When ZnHgS2 [Pmn21] (+1.5% biaxial strain in the (001) plane) is calculated with r2SCAN, the lowest zone-centre optic mode frequency (negative when imaginary) is 17.97 cm⁻¹.

When In2GaBBi2Sb2 [Pmm2] is calculated with HISS, the calculated Eg is 0.00 eV.

We ran PBEsol on Mg2Cu3Sb [P-3m1, trigonal] and found that its intraband plasma frequency ωp (isotropic average) is 6.045 eV, its unscreened plasma energy in the basal plane is 5.814 eV, its intraband plasma energy for polarisation parallel to the c axis is 6.481 eV, its product of resistivity and electron mean free path, averaged over directions is 11.92 10⁻¹⁶ Ω m², its basal-plane resistivity scaling figure of merit (ρ0λ) is 12.49 10⁻¹⁶ Ω m² and its ρλ figure of merit for c-axis transport is 10.93 10⁻¹⁶ Ω m².

We ran PET-OMat-S (machine-learned potential) on NbNiCuAl [P63mc, hexagonal] (remark: without LO-TO splitting) and found that its top zone-centre optical mode is 352 cm⁻¹.

We ran DD-RSH-CAM on In2SSe2 [R-3m] and found that its calculated Eg is 1.18 eV.

When Ga2Al2PAs3 [Fmm2, orthorhombic] ((001) biaxial strain, ε = -1.5%) is calculated with r2SCAN, the static k value is 11.2.

When CsSnTlCl6 [P312] is calculated with HSE06, the calculated Eg is 2.33 eV.

When SrPb3S4 [R-3m, rhombohedral] (+0.5% [1-100] uniaxial strain) is calculated with r²SCAN+rVV10, the E_strain is 0.135 meV per atom and the tension-positive uniaxial stress is 0.327 GPa.

We ran LDA on In3P2As [I-4m2, tetragonal] and found that its V/N is 26.0 A^3/atom.

When BaAuSn [Imm2, orthorhombic] is calculated with PET-OMat-S (machine-learned potential), the G_VRH is 22.32 GPa, the VRH-averaged elastic modulus E is 56.73 GPa, the Poisson's ratio (Hill) is 0.271, the aggregate compressional wave velocity VP is 2.922 km/s, the shear sound speed (polycrystalline) is 1.639 km/s and the Debye temperature derived from elastic moduli is 174.4 K.

We ran r2SCAN on MgZnSe2 [R3m, rhombohedral] ((0001) biaxial strain, ε = -1.5%) and found that its E_strain is 3.891 meV per atom and its ⟨σ∥⟩ (tension positive) is -1.677 GPa.

We ran PET-OMAD-S (machine-learned potential) on TiNb2MoN4 [Pmm2] and found that its E_f is -1.27 eV per atom.

We ran PBEsol on indium mononitride [P-6m2, hexagonal] and found that its near-Fermi-level density of states (DOS, window half-width ≈ 0.2 eV) is 0.191 states/eV per atom and its average Fermi velocity is 3.936 10⁵ m/s.

We ran DSH on RaP2O6 [P-31m, trigonal] and found that its calculated minimum direct band gap is 8.253 eV.

We ran r2SCAN on InAl4N2P3 [R3m, rhombohedral] ((10-10) biaxial strain, ε = +1%) and found that its perpendicular strain ε⊥ along the (10-10) normal is -0.756 %.

We ran LDA on SrLiN [I4mm] and found that its hole eff. mass (directional harmonic avg.) is 0.720 m_0.